Task: estimate the r²SCAN result for magnesium replacing aluminum (Mg_Al) in alpha-aluminum(III) oxide (R-3c, rhombohedral) (net spin 1 μB at charge 0 and 0 μB at charge -1) (remark: depends on the cell's size; such values missed their lab check).
Answer: effective phonon frequency ħΩ for charge state 0 in the 0/-1 configuration coordinate diagram 53 meV, Franck–Condon shift dFC in charge state -1, from the geometry of charge state 0 0.45 eV, HR factor, q = -1, starting at the q = 0 geometry 4.5, effective phonon frequency ħΩ for charge state -1 in the 0/-1 configuration coordinate diagram 70 meV and FWHM at 0 K of the luminescence from electron capture by a centre of charge 0 0.52 eV

Task: estimate the r²SCAN result for N on O's site next to interstitial H in alpha-quartz SiO2 (P3221) (net spin 1 μB at charge +1 and 0 μB at charge 0) (remark: such values missed their lab check).
Answer: effective phonon frequency ħΩ for charge state +1 in the +1/0 configuration coordinate diagram 44 meV, Franck–Condon shift dFC in charge state 0, from the geometry of charge state +1 1.27 eV, HR factor, q = 0, starting at the q = +1 geometry 20, effective phonon frequency ħΩ for charge state 0 in the +1/0 configuration coordinate diagram 53 meV and FWHM at 0 K of the luminescence from electron capture by a centre of charge +1 0.71 eV

Q: What does DD-r2SCAN give for chromium replacing cadmium (Cr_Cd) in cubic cadmium(II) telluride (net spin 3 μB at charge +1 and 4 μB at charge 0) (remark: such values missed their lab check)?
A: The effective phonon frequency ħΩ for charge state +1 in the +1/0 configuration coordinate diagram is 8 meV, the Franck–Condon shift dFC in charge state 0, from the geometry of charge state +1 is 0.22 eV, the HR factor, q = 0, starting at the q = +1 geometry is 23, the effective phonon frequency ħΩ for charge state 0 in the +1/0 configuration coordinate diagram is 9 meV and the FWHM at 0 K of the luminescence from electron capture by a centre of charge +1 is 0.12 eV.

Task: estimate the DD-r2SCAN result for manganese replacing titanium (Mn_Ti) in rutile titanium(IV) oxide (P4_2/mnm, tetragonal) (net spin 4 μB at charge +1 and 3 μB at charge 0) (remark: the same atoms are lower as another defect; depends on the cell's size; such values missed their lab check).
Answer: effective phonon frequency ħΩ for charge state +1 in the +1/0 configuration coordinate diagram 25 meV, Franck–Condon shift dFC in charge state 0, from the geometry of charge state +1 1.16 eV, HR factor, q = 0, starting at the q = +1 geometry 36, effective phonon frequency ħΩ for charge state 0 in the +1/0 configuration coordinate diagram 27 meV and FWHM at 0 K of the luminescence from electron capture by a centre of charge +1 0.49 eV